Crystal  System  Functional  Remark  Result
low-density a-InGaZnO₄ (ρ = 5.53 g/cm³)  O atom (bonded to 1 In, 1 Ga and 2 Zn; 3.44 Å from the defect) at interstitial H (charge -1; as a hydroxyl; nearest metals Zn at 2.6 Å, In at 2.8 Å, Ga at 2.9 Å, Ga at 2.9 Å and In at 3.1 Å)  r2SCAN meta-GGA  not checked against measurements; a learned potential made the glass; it may ionize in a larger cell; metals trap two of the electrons, and in HSE06 such forms are almost never as stable as charge +1; without the cell's charged background, about 0.2 eV higher per unit of positive charge; with the core hole its sign may differ  initial-state contribution to the O 1s binding energy shift from the average over O atoms in the defect-free film -0.17 eV; ΔEB(O 1s, initial state) with respect to the same site in the defect-free cell -0.36 eV
amorphous 1:3:6 indium-gallium-zinc oxide  O atom (bonded to 3 Zn; 2.79 Å from the defect) at an O vacancy holding one H (charge +1; as H on metal; the missing O was bonded to 1 Ga and 3 Zn; nearest metals Ga at 1.7 Å, Zn at 2.1 Å, Zn at 2.4 Å, Zn at 2.8 Å and Zn at 3.3 Å)  r2SCAN meta-GGA  such values missed their lab check; a learned potential made the glass  oxygen-17 quadrupolar coupling C_Q 4.42 MHz; ηQ 0.55